Computed values

When an O atom (bonded to 1 In, 1 Ga and 1 Zn; 2.87 Å from the defect) at an O vacancy holding one H (charge -1; as H on metal; the missing O was bonded to 1 Ga and 2 Zn; nearest metals Zn at 1.6 Å, Ga at 1.7 Å, Zn at 2.1 Å, Zn at 2.8 Å and Zn at 3.7 Å) in amorphous InGaZnO4 of low density (5.24 g/cm³) is calculated with r²SCAN (remark: not checked against measurements; a learned potential made the glass; it may ionize in a larger cell; metals trap two of the electrons, and in HSE06 such forms are almost never as stable as charge +1; without the cell's charged background, about 0.2 eV higher per unit of positive charge; with the core hole its sign may differ), the initial-state O 1s binding-energy shift (relative to its element's mean in the defect-free film) is -0.28 eV and the initial-state O 1s binding-energy shift (relative to the same atom without the defect) is -0.19 eV.

We ran r²SCAN on an O atom (neighbours Ga at 1.90 Å (which has 4 O), Zn at 2.02 Å (5 O), Zn at 2.07 Å (4 O), Zn at 2.10 Å (5 O); 3.96 Å from the defect) at an O vacancy (charge 0; the missing O was bonded to 1 In, 1 Ga and 1 Zn; nearest metals Ga at 1.4 Å, Zn at 1.5 Å, In at 2.8 Å, Ga at 3.3 Å and Zn at 3.5 Å) in amorphous phase of In-Ga-Zn-O with 1:1:4 cation stoichiometry (remark: not checked against measurements; a learned potential made the glass; with the core hole its sign may differ) and found that its initial-state O 1s binding-energy shift (relative to its element's mean in the defect-free film) is -0.06 eV and its initial-state O 1s binding-energy shift (relative to the same atom without the defect) is -0.48 eV.

We ran r²SCAN on an O atom (bonded to 1 In and 3 Zn; 3.88 Å from the defect) at an O vacancy (charge +2; the missing O was bonded to 2 In and 2 Zn; nearest metals In at 2.2 Å, Zn at 2.2 Å, Zn at 2.2 Å, In at 2.3 Å and Zn at 3.6 Å) in amorphous phase of In-Ga-Zn-O with 5:1:6 cation stoichiometry (remark: not checked against measurements; a learned potential made the glass; includes a lasting rearrangement of the glass; without the cell's charged background, about 0.2 eV higher per unit of positive charge; with the core hole its sign may differ) and found that its initial-state O 1s binding-energy shift (relative to its element's mean in the defect-free film) is -0.11 eV and its initial-state O 1s binding-energy shift (relative to the same atom without the defect) is -0.38 eV.

We ran r²SCAN on an O atom (bonded to 1 In, 1 Ga and 2 Zn; 3.57 Å from the defect) at interstitial H (charge +1; as a hydroxyl; nearest metals Ga at 2.4 Å, In at 2.4 Å, In at 2.7 Å, Zn at 2.8 Å and Zn at 3.0 Å) in amorphous phase of In-Ga-Zn-O with 2:1:2 cation stoichiometry (remark: not checked against measurements; a learned potential made the glass; without the cell's charged background, about 0.2 eV higher per unit of positive charge; with the core hole its sign may differ) and found that its initial-state O 1s binding-energy shift (relative to its element's mean in the defect-free film) is 0.30 eV and its initial-state O 1s binding-energy shift (relative to the same atom without the defect) is 0.06 eV.